DFT results

tetragonal IrO2 in P4_2/mnm, no. 136, [100] axis strained uniaxially by -2% / DFT (PBEsol) / lowest optical phonon at the zone centre (negative if imaginary) 176.8 cm⁻¹
orthorhombic Ga6AlAsSb6 in Imm2, no. 44, [100] axis strained uniaxially by -1% / hybrid DFT (HSE06) / lowest optical phonon at the zone centre (negative if imaginary) 41.22 cm⁻¹
monoclinic In3GaAs3Sb in Pm, no. 6, [001] axis strained uniaxially by +1.5% / DFT (r2SCAN) / lowest optical phonon at the zone centre (negative if imaginary) 36.14 cm⁻¹
orthorhombic Ba2Zn4AlGaIn2 in Amm2, no. 38 / DFT (PBEsol) / lowest optical phonon at the zone centre (negative if imaginary) 37.25 cm⁻¹
stannite-type Cu2ZnSnS4, [100] axis strained uniaxially by +1.5% / DFT (r2SCAN) / lowest optical phonon at the zone centre (negative if imaginary) 74.21 cm⁻¹
chalcopyrite Ga0.5Al0.5N / PET-OMat-S (machine-learned potential) / lowest optical phonon at the zone centre (negative if imaginary) 211.6 cm⁻¹ / mean lattice thermal conductivity at 300 K 81.42 W/(m K) / lattice thermal conductivity across the c axis at 300 K 80.17 W/(m K) / lattice thermal conductivity along the c axis at 300 K 83.91 W/(m K) / mean lattice thermal conductivity at 300 K with a single isotope of each element 85.42 W/(m K)
trigonal As2Se3 in P-3m1, no. 164 / r2SCAN+D3(BJ) / lowest optical phonon at the zone centre (negative if imaginary) 53.83 cm⁻¹
tetragonal ordered Ba0.8Ca0.2Te in I4/mmm, no. 139, (110) plane strained biaxially by +1.6% / hybrid DFT (HSE06) / lowest optical phonon at the zone centre (negative if imaginary) 21.91 cm⁻¹
monoclinic K2SnHfSe4 in P2/m, no. 10, [100], [010] shear strain component = +3.38% / PET-MAD-S 1.6 (machine-learned potential) / lowest optical phonon at the zone centre (negative if imaginary) 56.86 cm⁻¹
NiAs-type PtSn in P6_3/mmc, no. 194 / DFT (r2SCAN) / lowest optical phonon at the zone centre (negative if imaginary) 74.36 cm⁻¹
tetragonal HfRu2B2 in I4/mmm, no. 139, at p = 8 GPa / DFT (r2SCAN) / lowest optical phonon at the zone centre (negative if imaginary) 129.2 cm⁻¹
rhombohedral Ca2BiBr in R-3m, no. 166 / DFT (r2SCAN) / lowest optical phonon at the zone centre (negative if imaginary) 40.11 cm⁻¹